With GGA-PBEsol, we obtain for MnFe2Co [P-6m2] (remark: doubtful) a net magnetization of 0.58 μB per atom.

With GGA-PBE, we obtain for TiSn3O8 [Immm] (-3% axial strain in the [100] direction) a maximum distance from Ti to its first-shell neighbors of 2.042 Å and an average Poisson strain of 1.081 %.